Calculated properties

Cu2Sr3BaO6 (space group C2) by DFT (PBEsol) (remark: doubtful: it relaxed to a cell whose proportions differ from the given one's by over 8%) -> ΔHf -2.14 eV/atom
(1 0 0) inverse trirutile WCr2O6 surface (space group P42/mnm), 9.1 Å film by DFT (PBEsol) (remark: not the ground state) -> surface energy per unit area 1.28 J/m2
BaSi (space group Pnma), (010) surface, 4.1 Å film by DFT (PBEsol) -> density of electronic states g(E) within roughly 0.2 eV on either side of the Fermi level 0.985 states/eV per atom
Hf3WC4 (space group C2/m), (010) surface, 6.4 Å film by HSE06 hybrid DFT (remark: doubtful: it includes the strain energy of another functional's geometry) -> surface energy per unit area 3.37 J/m2
(0001) Ru2Mo surface (space group P63/mmc), 6.5 Å film by WC -> work function Φ 4.83 eV
Ga7P2As3Sb2 (space group R3m) by r2SCAN meta-GGA -> ΔHf -0.36 eV/atom
(11-20) Co2La surface (space group P6/mmm), 7.8 Å film by HSE06 hybrid DFT (remark: doubtful: it includes the strain energy of another functional's geometry) -> surface energy per unit area 0.99 J/m2
(1 1 0) Pd4Te surface (space group P-421c), 3.8 Å film by r²SCAN+SOC -> theoretical bandgap energy 0.00 eV
(10-10) ZrHf2C2N surface (space group P-3m1), 11.3 Å film by HSE06 hybrid DFT -> theoretical bandgap energy 0.00 eV
Al4Ga4Te3SeS4 (space group P3m1) by rev-vdW-DF2 (remark: doubtful) -> hole conductivity effective mass (directional harmonic mean) 0.267 m₀
Sn2SrCs2S4 (space group C2/m) by HISS+SOC -> electron effective mass 0.44 m₀
(10-10) Ti2Si surface (space group P-62m), 17.7 Å film by r2SCAN meta-GGA -> work function Φ 3.96 eV
CuNi7Co6 (space group P3m1) by EAM (force field) -> modulus of rigidity (Hill average) 70.05 GPa, VRH-averaged elastic modulus E 184.3 GPa, c11 282.1 GPa, c12 143.3 GPa, c13 91.45 GPa, c33 287.4 GPa
Au4InTlK2I8 (space group P222) by MGGAC -> theoretical bandgap energy 3.10 eV
Ti3Sr2BaO9 (space group P-3m1), neutral titanium vacancy defect (VTi) (site 1 of 2), 30-atom cell, from the pure elements by DFT (PBEsol) -> defect formation energy 15.29 eV
(0 1 0) Ca5SrO6 surface (space group C2/m), 15.4 Å film by r²SCAN+D3(BJ)-ATM -> conduction band minimum below the vacuum level 1.15 eV
ScGaO3 (space group C2/c), (001) surface, 5.3 Å film by r2SCAN meta-GGA -> surface energy per unit area 1.43 J/m2
Ga2La3Ge4, film with its surfaces parallel to the (001) planes, about 8 Å thick (on the ordered crystal's own axes), with In for the outermost Ga by GAM -> density of electronic states g(E) within roughly 0.2 eV on either side of the Fermi level 0.534 states/eV per atom
Al2NiTi (space group P3m1), neutral nickel antisite on the aluminum site (NiAl) (12-fold site), 36-atom cell by r²SCAN+rVV10 -> density of electronic states g(E) within roughly 0.4 eV on either side of the Fermi level 0.623 states/eV per atom
Rb2ReFCl5 (space group I4mm), neutral F vacancy, 36-atom cell by r2SCAN meta-GGA -> avg. 1NN radial relaxation around the defect (+ outward, − inward) -0.063 angstrom, largest displacement of a host atom 0.160 angstrom
InPd4Ca2Sb3 (space group P-4m2), neutral palladium antisite on the calcium site (PdCa), 30-atom cell, from the pure elements by BEEF-vdW (remark: doubtful: it includes the strain energy of another functional's geometry) -> defect formation energy 2.58 eV
SrSi2-type barium disilicide, substitutional rhenium impurity at the silicon site (ReSi), 1 in 16 by DFT-LDA (remark: doubtful: it includes the strain energy of another functional's geometry) -> substitution energy 1.94 eV
RhPt2Pd8 (space group C2/m), (110) surface, 11.2 Å film by HSE06 hybrid DFT -> density of electronic states g(E) within roughly 0.2 eV on either side of the Fermi level 1.064 states/eV per atom
ZnMgO2 (space group Pmma), substitutional mercury impurity at the zinc site (HgZn) (site 1 of 2), 1 in 8 by r2SCAN meta-GGA -> substitution energy 3.89 eV